DFT results

With DFT (PBEsol), we obtain for GeSi7 [R3] (+0.8% biaxial strain in the (0001) plane) (remark: doubtful) an average DOS within approximately ±0.2 eV of the Fermi level of 0.118 states/eV per atom.
Calculations on PtNiSi [F-43m] (at 20 GPa) with AM05 yield an average DOS within approximately ±0.2 eV of the Fermi level of 0.535 states/eV per atom and a Fermi velocity averaged over the Fermi surface of 7.349 10⁵ m/s.
Calculations on AgSb2Au [Cmmm] with DFT-LDA yield a length of lattice vector a of 3.072 Å, a b lattice parameter of 5.648 Å, a cell parameter along the c axis of 9.924 Å, a volumetric mass density of 10.58 g/cm3 and an average nearest-neighbor distance of 2.909 Å.
Calculations on Ta2Nb2C3Si [R3m] (-1.5% uniaxial strain along [0001]) with r2SCAN meta-GGA yield an average DOS within approximately ±0.2 eV of the Fermi level of 0.524 states/eV per atom.